Computed values

1. cubic lanthanum platinum antimonide LaPtSb (F-43m, No. 216), temperature: 900, bands: hse06, carriers: holes, doping: 19: strained cells' stresses (r2SCAN) longitudinal modulus CL as entered in AMSET 129 GPa
2. trigonal MoTeSe (P-3m1, No. 164), temperature: 900, bands: hse06, carriers: electrons, doping: 19: strained cells' stresses (r2SCAN+rVV10) longitudinal modulus CL as entered in AMSET 87 GPa
3. monoclinic Cu2HgSiTe3S (Cm, No. 8): strained cells' stresses (r2SCAN+rVV10) longitudinal modulus CL as entered in AMSET 92 GPa
4. spinel AgIn5S8, temperature: 600, bands: hse06, carriers: holes, doping: 19: strained cells' stresses (r2SCAN) longitudinal modulus CL as entered in AMSET 102 GPa
5. tetragonal Sr3BN3 (P4/mmm, No. 123), temperature: 900, bands: hse06, carriers: electrons, doping: 19: strained cells' stresses (r2SCAN) longitudinal modulus CL as entered in AMSET 100 GPa
6. CdTe (P6422): strained cells' stresses (r2SCAN+rVV10) longitudinal modulus CL as entered in AMSET 73 GPa
7. tetragonal gold gallium telluride AuGa5Te8 (P-42m, No. 111), temperature: 600, bands: hse06, carriers: holes, doping: 19: strained cells' stresses (r2SCAN+rVV10) longitudinal modulus CL as entered in AMSET 65 GPa
8. triclinic LiCuAsP3 (P-1, No. 2), temperature: 600, bands: hse06, carriers: holes, doping: 19: strained cells' stresses (r2SCAN+rVV10) longitudinal modulus CL as entered in AMSET 117 GPa